Simulation summary

| compound | symmetry | case | functional | result |
|---|---|---|---|---|
| VTiB2 | Amm2 | at 10 GPa | SOGGA11 | density of states N(E) averaged over approximately E_F ± 0.2 eV 0.474 states/eV per atom; mean carrier speed at the Fermi energy 3.586 10⁵ m/s |
| VMoSe2Te2 | P-6m2 | - | rVV10 | density of states N(E) averaged over approximately E_F ± 0.2 eV 0.258 states/eV per atom; spin polarization near the Fermi level -3.46 %; G_H 20.67 GPa; Hill-averaged Young's modulus 52.79 GPa; elastic constant C11 100.1 GPa; elastic constant C12 39.79 GPa |